Simulation summary

CsAgUSCl4 [Ima2] by the learned potential PET-OMATPES, at its own relaxed structure and not DFT's → relaxed volume (MLIP only) 27.76 Å^3/atom, MLIP formation energy of the MLIP-relaxed structure -1.762 eV/atom, E_hull (ML potential only, no DFT relaxation) 75 meV/atom
tetragonal MgRu2P2 [I4/mmm, no. 139] by the learned potential PET-MAD, at its own relaxed structure and not DFT's → relaxed volume (MLIP only) 14.71 Å^3/atom, MLIP formation energy of the MLIP-relaxed structure -0.723 eV/atom, E_hull (ML potential only, no DFT relaxation) -67 meV/atom
KAlSiO4 [R-3m] by a learned potential, which relaxed it where DFT didn't → relaxed volume (MLIP only) 14.66 Å^3/atom, MLIP formation energy of the MLIP-relaxed structure -3.155 eV/atom, E_hull (ML potential only, no DFT relaxation) 16 meV/atom
orthorhombic K2MnAs2 [Ibam, no. 72] by the learned potential PET-OMATPES, at its own relaxed structure and not DFT's → relaxed volume (MLIP only) 30.04 Å^3/atom, MLIP formation energy of the MLIP-relaxed structure -0.598 eV/atom, E_hull (ML potential only, no DFT relaxation) 39 meV/atom
trigonal La2H3S [P-3m1, no. 164] by a learned potential, which relaxed it where DFT didn't → relaxed volume (MLIP only) 15.34 Å^3/atom, MLIP formation energy of the MLIP-relaxed structure -1.217 eV/atom, E_hull (ML potential only, no DFT relaxation) 51 meV/atom
orthorhombic CsLuF4 [Fmmm, no. 69] by the learned potential PET-MAD, at its own relaxed structure and not DFT's → relaxed volume (MLIP only) 17.61 Å^3/atom, MLIP formation energy of the MLIP-relaxed structure -3.923 eV/atom, E_hull (ML potential only, no DFT relaxation) 29 meV/atom
tetragonal Rb2Lu9Se9 [I4/mmm, no. 139] by the learned potential PET-MAD, at its own relaxed structure and not DFT's → relaxed volume (MLIP only) 26.54 Å^3/atom, MLIP formation energy of the MLIP-relaxed structure -1.601 eV/atom, E_hull (ML potential only, no DFT relaxation) 110 meV/atom
CaVGe [P4/nmm] by a learned potential, which relaxed it where DFT didn't → relaxed volume (MLIP only) 20.56 Å^3/atom, MLIP formation energy of the MLIP-relaxed structure -0.403 eV/atom, E_hull (ML potential only, no DFT relaxation) 129 meV/atom
monoclinic AgMnF5 [C2/c, no. 15] by a learned potential, which relaxed it where DFT didn't → relaxed volume (MLIP only) 14.64 Å^3/atom, MLIP formation energy of the MLIP-relaxed structure -1.906 eV/atom, E_hull (ML potential only, no DFT relaxation) 136 meV/atom
hexagonal CsPd3Bi4Se [P6/mmm, no. 191] by the learned potential PET-MAD, at its own relaxed structure and not DFT's → relaxed volume (MLIP only) 28.98 Å^3/atom, MLIP formation energy of the MLIP-relaxed structure -0.277 eV/atom, E_hull (ML potential only, no DFT relaxation) 231 meV/atom
Na2W6O17 [Immm] by a learned potential, which relaxed it where DFT didn't → relaxed volume (MLIP only) 12.16 Å^3/atom, MLIP formation energy of the MLIP-relaxed structure -2.166 eV/atom, E_hull (ML potential only, no DFT relaxation) 58 meV/atom
trigonal Li2BeBr4 [P-3m1, no. 164] by a learned potential, which relaxed it where DFT didn't → relaxed volume (MLIP only) 22.22 Å^3/atom, MLIP formation energy of the MLIP-relaxed structure -1.506 eV/atom, E_hull (ML potential only, no DFT relaxation) 47 meV/atom
orthorhombic Hf4AlB4 [Immm, no. 71] by the learned potential PET-MAD, at its own relaxed structure and not DFT's → relaxed volume (MLIP only) 12.98 Å^3/atom, MLIP formation energy of the MLIP-relaxed structure -0.832 eV/atom, E_hull (ML potential only, no DFT relaxation) 27 meV/atom
orthorhombic MnCrSe2Br [Pnma, no. 62] by a learned potential, which relaxed it where DFT didn't → relaxed volume (MLIP only) 22.52 Å^3/atom, MLIP formation energy of the MLIP-relaxed structure -0.801 eV/atom, E_hull (ML potential only, no DFT relaxation) 150 meV/atom
monoclinic SrPdCl6 [C2/c, no. 15] by a learned potential, which relaxed it where DFT didn't → relaxed volume (MLIP only) 24.37 Å^3/atom, MLIP formation energy of the MLIP-relaxed structure -1.373 eV/atom, E_hull (ML potential only, no DFT relaxation) -19 meV/atom
Na2NiIO6 [R3] by a learned potential, which relaxed it where DFT didn't → relaxed volume (MLIP only) 11.80 Å^3/atom, MLIP formation energy of the MLIP-relaxed structure -1.103 eV/atom, E_hull (ML potential only, no DFT relaxation) 2 meV/atom
rhombohedral Ba3Ti4F18 [R3, no. 146] by a learned potential, which relaxed it where DFT didn't → relaxed volume (MLIP only) 15.11 Å^3/atom, MLIP formation energy of the MLIP-relaxed structure -3.788 eV/atom, E_hull (ML potential only, no DFT relaxation) 14 meV/atom
monoclinic LiMgSbO4 [C2/m, no. 12] by a learned potential, which relaxed it where DFT didn't → relaxed volume (MLIP only) 10.19 Å^3/atom, MLIP formation energy of the MLIP-relaxed structure -2.253 eV/atom, E_hull (ML potential only, no DFT relaxation) 47 meV/atom
triclinic HgBO2 [P-1, no. 2] by the learned potential PET-MAD, at its own relaxed structure and not DFT's → relaxed volume (MLIP only) 15.48 Å^3/atom, MLIP formation energy of the MLIP-relaxed structure -1.696 eV/atom, E_hull (ML potential only, no DFT relaxation) 19 meV/atom
monoclinic Cr2OCl4 [C2/m, no. 12] by the learned potential PET-OMATPES, at its own relaxed structure and not DFT's → relaxed volume (MLIP only) 20.67 Å^3/atom, MLIP formation energy of the MLIP-relaxed structure -1.592 eV/atom, E_hull (ML potential only, no DFT relaxation) 191 meV/atom
tetragonal K3MnHg2Bi3 [P4/nmm, no. 129] by the learned potential PET-OMATPES, at its own relaxed structure and not DFT's → relaxed volume (MLIP only) 34.13 Å^3/atom, MLIP formation energy of the MLIP-relaxed structure -0.364 eV/atom, E_hull (ML potential only, no DFT relaxation) 46 meV/atom
Ti8Ni9Si2 [P-6m2] by the learned potential PET-OMATPES, at its own relaxed structure and not DFT's → relaxed volume (MLIP only) 12.81 Å^3/atom, MLIP formation energy of the MLIP-relaxed structure -0.527 eV/atom, E_hull (ML potential only, no DFT relaxation) 26 meV/atom
trigonal Zr3SO9 [P-3, no. 147] by a learned potential, which relaxed it where DFT didn't → relaxed volume (MLIP only) 13.47 Å^3/atom, MLIP formation energy of the MLIP-relaxed structure -3.070 eV/atom, E_hull (ML potential only, no DFT relaxation) 34 meV/atom
Ba2Ti2O5 [P4/mmm] by a learned potential, which relaxed it where DFT didn't → relaxed volume (MLIP only) 14.10 Å^3/atom, MLIP formation energy of the MLIP-relaxed structure -3.155 eV/atom, E_hull (ML potential only, no DFT relaxation) 63 meV/atom
monoclinic NbTeI2 [C2/m, no. 12] by the learned potential PET-MAD, at its own relaxed structure and not DFT's → relaxed volume (MLIP only) 33.97 Å^3/atom, MLIP formation energy of the MLIP-relaxed structure -0.532 eV/atom, E_hull (ML potential only, no DFT relaxation) 71 meV/atom
Sc8Pt7 [R-3] by a learned potential, which relaxed it where DFT didn't → relaxed volume (MLIP only) 19.55 Å^3/atom, MLIP formation energy of the MLIP-relaxed structure -1.091 eV/atom, E_hull (ML potential only, no DFT relaxation) 108 meV/atom
Li2SrCaN2 [P-4m2] by a learned potential, which relaxed it where DFT didn't → relaxed volume (MLIP only) 16.57 Å^3/atom, MLIP formation energy of the MLIP-relaxed structure -0.644 eV/atom, E_hull (ML potential only, no DFT relaxation) 5 meV/atom
cubic LiLuRhPt [F-43m, no. 216] by the learned potential PET-MAD, at its own relaxed structure and not DFT's → relaxed volume (MLIP only) 16.06 Å^3/atom, MLIP formation energy of the MLIP-relaxed structure -0.840 eV/atom, E_hull (ML potential only, no DFT relaxation) 5 meV/atom
monoclinic ZrCl2 [C2/m, no. 12] by a learned potential, which relaxed it where DFT didn't → relaxed volume (MLIP only) 22.90 Å^3/atom, MLIP formation energy of the MLIP-relaxed structure -1.802 eV/atom
monoclinic Li3FePtO5 [P21/m, no. 11] by a learned potential, which relaxed it where DFT didn't → relaxed volume (MLIP only) 9.18 Å^3/atom, MLIP formation energy of the MLIP-relaxed structure -1.671 eV/atom, E_hull (ML potential only, no DFT relaxation) 49 meV/atom
monoclinic NaLuPdO4 [P21/m, no. 11] by the learned potential PET-MAD, at its own relaxed structure and not DFT's → relaxed volume (MLIP only) 13.82 Å^3/atom, MLIP formation energy of the MLIP-relaxed structure -1.941 eV/atom, E_hull (ML potential only, no DFT relaxation) 87 meV/atom
cubic LiErNiSi [F-43m, no. 216] by a learned potential, which relaxed it where DFT didn't → relaxed volume (MLIP only) 14.66 Å^3/atom, MLIP formation energy of the MLIP-relaxed structure -0.553 eV/atom, E_hull (ML potential only, no DFT relaxation) 87 meV/atom